DFT results

formula & space group & case & theory & remark & heat of solution ΔH$_{sol}$ from the pure element [eV] \\
\hline
orthorhombic CrNiSi & Pnma & dilute Hf solute & DFT (r2SCAN) & it replaces Cr; with a chemical potential of -0.33 eV for the replaced atom & -1.31 \\
orthorhombic LaMnSi$_2$ & Cmcm & dilute P solute & DFT (r2SCAN) & it replaces Si; with a chemical potential of -0.33 eV for the replaced atom & -1.04 \\
cubic Ru$_9$Zn$_7$Sb$_8$ & Fm$\bar{3}$m & dilute Sn solute & DFT (r2SCAN) & it replaces Sb; with a chemical potential of -0.47 eV for the replaced atom & 0.06 \\
La5Ir2 & C2/c & dilute Mn solute & DFT (r2SCAN) & it replaces Ir; with a chemical potential of -2.08 eV for the replaced atom & 0.48 \\
hexagonal MnPtGa & P63/mmc & dilute W solute & DFT (r2SCAN) & it replaces Mn; with a chemical potential of -0.53 eV for the replaced atom & 1.32 \\
cubic Ti$_7$TaC$_8$ & Fm$\bar{3}$m & dilute Mg solute & DFT (r2SCAN) & it replaces Ti; with a chemical potential of -1.97 eV for the replaced atom & 2.01 \\
tetragonal ordered InSb$_{0.5}$As$_{0.5}$ & P$\bar{4}$m2 & dilute Al solute & r²SCAN+rVV10 & it replaces In; with a chemical potential of -0.4 eV for the replaced atom & -0.60 \\
monoclinic Ti$_3$Se$_4$ & C2/m & dilute Sn solute & DFT (r2SCAN) & it replaces Se; with a chemical potential of -1.81 eV for the replaced atom & 1.08 \\